First-principles data

Crystal & Case & Functional & Remark & Result \\
\hline
amorphous MoO3 surface bearing 4.1 OH groups per square nanometer, a model of the native oxide on Mo metal & reaction Ru(dmpd)2 → Ru(dmpd)* + dmpd* (Ru(dmpd)2 = bis(2,4-dimethylpentadienyl)ruthenium), 1.46 nm² cell & r²SCAN+rVV10 & not checked against measurements; one patch of a glass that a learned potential made & reaction energy (from the separated reactants to the adsorbed products, with the surface annealed) -0.03 eV \\
reaction Cu(acac)* → Cu(CH3C(O)CHC(CH2)O)* + H* on Al-terminated θ-CuAl2(001) & acac: acetylacetonate & optB88-vdW//rev-vdW-DF2 & this method puts whole depositions too far uphill; the surface itself rearranges & reaction energy (each species adsorbed separately) 0.56 eV \\
the reaction CH3OH* → CH2OH* + H* on Al-terminated γ-TiAl(110) & - & r²SCAN+rVV10//rev-vdW-DF2 & not checked against measurements; the slab's lower magnetic state isn't used & reaction energy (each species adsorbed separately) 0.06 eV \\
the reaction MoF2* + H* → MoF* + HF* on Si-terminated tetragonal MoSi2(112) & - & rev-vdW-DF2 & this method puts whole depositions too far uphill; the surface itself rearranges & reaction energy (each species adsorbed separately) -0.18 eV \\
Al2SiO5 in non-crystalline form & reaction Si-O + HF → Si-F + H-O of one molecule with one Si-O bond, mean over 3 typical bonds & PBE0-D3(BJ) on r²SCAN+rVV10 geometries & the same calculation in r2SCAN+rVV10 missed its lab check on reaction energies; a learned potential made the glass; the search is unsure in glasses with a metal; at some sites it includes a lasting rearrangement of the glass & reaction energy (from the free gas and the empty glass, negative if favourable) 0.07 eV \\
loss of one H atom from adsorbed COOH to the surface, forming CO2* and H*, on Si-terminated Mo5Si3(110) & - & rev-vdW-DF2 & not checked against measurements & reaction energy (each species adsorbed separately) -0.31 eV \\
conversion of Al(N(CH3)2)Cl(ad) to AlCl(ad) + N(CH3)2(ad) on the mixed Al/Rh termination of RhAl(110) & - & r²SCAN+rVV10//rev-vdW-DF2 & this method puts whole depositions too far uphill & reaction energy (each species adsorbed separately) 0.41 eV \\
dissociation of adsorbed IrF2 into adsorbed IrF and F on Ir(211) & - & r²SCAN+rVV10//rev-vdW-DF2 & this method puts whole depositions too far uphill & reaction energy (each species adsorbed separately) -0.77 eV \\
the reaction CH2OH* → CHOH* + H* on Ru(10-11) & - & optB88-vdW//rev-vdW-DF2 & not checked against measurements & reaction energy (each species adsorbed separately) -0.29 eV \\
bare TiN(100) slab & reaction [C2H3O2]* + Mo(cht)(CO)3 → [C2H3O2]Mo(cht)(CO)2* + CO (Mo(cht)(CO)3 = tricarbonyl(cycloheptatriene)molybdenum) at a full inhibitor layer of acetic acid (bound by AcOH → C2H3O2* + ½ H2; 5.6 per nm²), less one molecule per cell,, 1.78 nm² cell & r²SCAN+rVV10 & not checked against measurements & reaction energy (from the separated reactants to the adsorbed products) 1.11 eV; reaction energy (from the separated reactants to the separated products) 1.21 eV \\
dissociation of adsorbed CH2CHCHCH2 into adsorbed CH2CHCCH2 and H on Rh(211) & - & RPBE//rev-vdW-DF2 & not checked against measurements & reaction energy (each species adsorbed separately) 0.91 eV \\
loss of one Cl atom from adsorbed AlClI2 to the surface, forming AlI2* and Cl*, on Al-terminated Al3Ta(110) & - & RPBE//rev-vdW-DF2 & this method puts whole depositions too far uphill & reaction energy (each species adsorbed separately) 0.29 eV \\
reaction Pt(acac)* + H* → Pt* + Hacac* on Pt(111) & Hacac: acetylacetone (enol), acac: acetylacetonate & RPBE//rev-vdW-DF2 & this method puts whole depositions too far uphill & reaction energy (each species adsorbed separately) 1.12 eV \\
W (110), bare & reaction [S]* + HfCpCl3 → Cl* + [S]Hf(C5H5)Cl2* (HfCpCl3 = trichloro(cyclopentadienyl)hafnium) at a full inhibitor layer of butanethiol (bound by BuSH → C4H9* + S* + ½ H2; 2.7 per nm²), 1.48 nm² cell & r²SCAN+rVV10 & not checked against measurements & reaction energy (from the separated reactants to the adsorbed products) -0.32 eV \\
loss of one F atom from adsorbed SiCl3F to the surface, forming SiCl3* and F*, on Si-terminated NbSi2(10-12) & - & optB88-vdW//rev-vdW-DF2 & not checked against measurements & reaction energy (each species adsorbed separately) -0.44 eV \\
formation of CH3C(O)CC(CH3)O* and H* from acac* on the Mo(110) slab & acac: acetylacetonate & r²SCAN+rVV10//rev-vdW-DF2 & not checked against measurements & reaction energy (each species adsorbed separately) -0.54 eV \\
H-covered Si(001)-2×1, with its top two layers of Ge & reaction H* + H* → H2(g) (recombinative desorption) at neighbouring atoms of two dimers in one row (Ge-H and Ge-H), 2.36 nm² cell & RPBE//r²SCAN+rVV10 & not checked against measurements & reaction energy (to the separated products) 1.15 eV; reaction energy (to the adsorbed products, before desorption) 1.37 eV; desorption energy of the gaseous product -0.23 eV \\
reaction Co(tmeda)Cl2* + SiCl3* → Co(tmeda)Cl* + SiCl4* on Si-terminated CoSi2(111) & tmeda: tetramethylethylenediamine & RPBE//rev-vdW-DF2 & this method puts whole depositions too far uphill & reaction energy (each species adsorbed separately) -0.05 eV \\
the reaction Al(CH3CH(CH2)CH3)2Cl* → Al(CH3CH(CH2)CH3)Cl* + CH3CH(CH2)CH3* on Al-terminated RuAl(100) & - & rev-vdW-DF2 & this method puts whole depositions too far uphill & reaction energy (each species adsorbed separately) 0.33 eV \\
carbon-depositing step CH3C* → CH3* + C* on silicon-terminated Mo3Si(110) & - & rev-vdW-DF2 & not checked against measurements & reaction energy (each species adsorbed separately) 0.78 eV \\
amorphous HfO2 with 6.7 OH per nm² & reaction O-H* + Hf(NMe2)4 → O-Hf(NMe2)3* + HNMe2 (Hf(NMe2)4 = tetrakis(dimethylamido)hafnium) at a full inhibitor layer of acetylacetone (enol) (bound by Hacac + OH* → C5H7O2* + H2O; 3.3 per nm²), 1.19 nm² cell & optB88-vdW//r²SCAN+rVV10 & not checked against measurements; a surface atom is drawn up, over an unknown barrier; one patch of a glass that a learned potential made & reaction energy (from the separated reactants to the adsorbed products) 0.05 eV; reaction energy (from the separated reactants to the separated products) 0.29 eV \\
the reaction Ni(dmap)* → Ni* + dmap* on Al/Ni-terminated NiAl(110) & dmap: 1-dimethylamino-2-propoxide & RPBE//rev-vdW-DF2 & this method puts whole depositions too far uphill & reaction energy (each species adsorbed separately) 0.75 eV \\
otherwise hydrogen-terminated Si(110) surface & reaction BCl3(g) → BCl2* + Cl* (dissociative adsorption) at two top atoms that surface each other across a trough (bare Si and bare Si), 1.25 nm² cell & rev-vdW-DF2//r²SCAN+rVV10 & not checked against measurements & reaction energy (from the separated reactants to the product) -2.31 eV \\
fragmentation of surface-bound Mo(NH)(PF3)3 into surface-bound Mo(PF3)3 and NH on the (001) face of beta-Mo2N terminated by molybdenum and nitrogen & - & RPBE//rev-vdW-DF2 & this method puts whole depositions too far uphill & reaction energy (each species adsorbed separately) -0.14 eV \\